ordered SrMg0.5Zn0.5PF (#11), 2:2 superlattice by DD-r2SCANH => calculated band gap 2.74 eV
Co2NiPtCu6 (#6) by DFT (r2SCAN) => calculated band gap 0.00 eV